Simulation summary

BaO6 (P41212) by r2SCAN -> total magnetic moment per atom 0.00 Bohr magnetons per atom
CsNaLiGaAs2 (Pbcm, orthorhombic) by r2SCAN -> total magnetic moment per atom 0.00 Bohr magnetons per atom
LaThB4C2 (Pbam, orthorhombic) by r2SCAN -> total magnetic moment per atom 0.00 Bohr magnetons per atom
BeAl4SbAs3Te (Cm) by r2SCAN -> total magnetic moment per atom 0.00 Bohr magnetons per atom
Li17In21O40 (P1, triclinic) by r2SCAN -> total magnetic moment per atom 0.00 Bohr magnetons per atom
ThZrO4 (P2/c, monoclinic) by HSEsol -> total magnetic moment per atom 0.00 Bohr magnetons per atom
Ac2PtN3 (Immm, orthorhombic) by r2SCAN+rVV10 -> total magnetic moment per atom 0.00 Bohr magnetons per atom
GeOsS (P21/c, monoclinic) by r2SCAN+rVV10 -> total magnetic moment per atom 0.00 Bohr magnetons per atom
Zr3C2 (P-3m1, trigonal) by r2SCAN+rVV10 -> total magnetic moment per atom 0.00 Bohr magnetons per atom
Ga2SbSe (P-3m1, trigonal) by r2SCAN+D4 -> total magnetic moment per atom 0.00 Bohr magnetons per atom
SrLaHfTaO7 (Imma) by r2SCAN -> total magnetic moment per atom 0.00 Bohr magnetons per atom
Hf2TaNbC4 (R-3m, rhombohedral) by PBEsol -> total magnetic moment per atom 0.00 Bohr magnetons per atom
TiTa2Si2B4 (Immm, orthorhombic) by r2SCAN -> total magnetic moment per atom 0.00 Bohr magnetons per atom
Bi4TeSe5 (P-3m1, trigonal) by r2SCAN+rVV10 -> total magnetic moment per atom 0.00 Bohr magnetons per atom
FeAu2Al2 (I4/mmm, tetragonal) by r2SCAN -> total magnetic moment per atom 0.00 Bohr magnetons per atom
GdAsO3 (Pnma, orthorhombic) by r2SCAN (remark: the magnetic order is undecided) -> total magnetic moment per atom 0.00 Bohr magnetons per atom
ErNi4Ir (P6/mmm) by r2SCAN (remark: 4f moments left out; the magnetic order is undecided) -> total magnetic moment per atom 0.00 Bohr magnetons per atom
K2Bi4O11 (R-3c, rhombohedral) by r2SCAN -> total magnetic moment per atom 0.00 Bohr magnetons per atom
AuRhS2 (R-3m, rhombohedral) by r2SCAN+rVV10 -> total magnetic moment per atom 0.00 Bohr magnetons per atom
Ba3AgCdS3F3 (C222, orthorhombic) by HSEsol -> total magnetic moment per atom 0.00 Bohr magnetons per atom
Co3IrGe6Te2 (P1, triclinic) by r2SCAN (remark: the magnetic order is undecided) -> total magnetic moment per atom 0.09 Bohr magnetons per atom
Rb3W2O8 (C2/m, monoclinic) by r2SCAN (remark: the magnetic order is undecided) -> total magnetic moment per atom 0.08 Bohr magnetons per atom
ScFe6In2Sn4 (P6/mmm, hexagonal) by r2SCAN (remark: the magnetic order is undecided) -> total magnetic moment per atom 0.00 Bohr magnetons per atom
BaBeSi (P4/nmm, tetragonal) by r2SCAN -> total magnetic moment per atom 0.00 Bohr magnetons per atom